Calculated properties

According to r²SCAN+rVV10, β-Si₃N₄(101̄0) (4.5 NH₂ nm⁻², 4.5 NH nm⁻²) covered with 1.5 nm⁻² of adsorbed HF (surface area of 1.32 nm² per cell) (remark: from a provisional projection) has a H-N ICOHP (avg.), added H attached to 1 N of -9.07 eV and a mean ICOBI per H–N bond, added H with 1 N neighbors of 0.87.